DFT results

RbHgNpTe$_{3}$ (rubidium mercury neptunium telluride) (Cmcm, no. 63)
functional: r²SCAN+rVV10 shifted to the HSE06 gap
refractive index along the a axis at 589 nm: 3.60
refractive index along the b axis at 589 nm: 2.82
index of refraction for c-polarized light (589 nm): 3.22

Tl2HgPaBr6 (P1)
functional: r²SCAN+rVV10 shifted to the HSE06 gap
refractive index n at 24° from [100] (λ = 589 nm): 1.98
589 nm refractive index for polarization 18° off the c-axis: 2.03
refractive index at 589 nm for light polarized at 47° to b: 2.07

K2CN2 (C2/m)
functional: r²SCAN shifted to the HSE06 gap
refractive index along the b axis at 589 nm: 1.55
refractive index n at 26° from [100] (λ = 589 nm): 1.57
589 nm refractive index for polarization 44° off the c-axis: 2.02

CaAg$_{2}$ZrF$_{8}$ (calcium silver zirconium fluoride) (Pmmm, no. 47)
functional: r²SCAN shifted to the HSE06 gap
refractive index along the a axis at 589 nm: 1.61
refractive index along the b axis at 589 nm: 1.62
index of refraction for c-polarized light (589 nm): 1.62

Cs$_{2}$EuF$_{5}$ (cesium europium fluoride) (C2/m, no. 12)
functional: r²SCAN shifted to the HSE06 gap
589 nm refractive index for polarization 57° off the c-axis: 1.45
refractive index along the b axis at 589 nm: 1.45
refractive index n at 26° from [100] (λ = 589 nm): 1.46

NaUBrCl$_{4}$ (C2/m, no. 12)
functional: r²SCAN+U shifted to the HSE06 gap
refractive index n at 13° from [100] (λ = 589 nm): 1.64
refractive index along the b axis at 589 nm: 1.68
589 nm refractive index for polarization 34° off the c-axis: 1.71

RbAgNdCl5 (C2/c)
functional: r²SCAN+rVV10 shifted to the HSE06 gap
589 nm refractive index for polarization 30° off the c-axis: 1.72
refractive index n at 47° from [100] (λ = 589 nm): 1.75
refractive index along the b axis at 589 nm: 1.76

wurtzite-derived MgGeN$_{2}$
functional: r²SCAN shifted to the HSE06 gap
refractive index along the a axis at 589 nm: 2.15
refractive index along the b axis at 589 nm: 2.13
index of refraction for c-polarized light (589 nm): 2.15